Simulation summary

With PBE0-D3(BJ)//ωB97X-D3(BJ), we obtain for gaseous Fe(iPr-amd)2⁺ (sextet, cation of: bis(N,N'-diisopropylacetamidinato)iron) an electronic spin-state splitting E_quartet − E_sextet of 0.34 eV.